Calculated properties

LiCaB9 (P4/mmm) by DFT (r2SCAN) => bulk elastic modulus 148 GPa
triclinic Ti$_5$Ta$_2$N$_8$ (P$\bar{1}$) by DFT (PBEsol) => magnetization M 0.0 Bohr magnetons per atom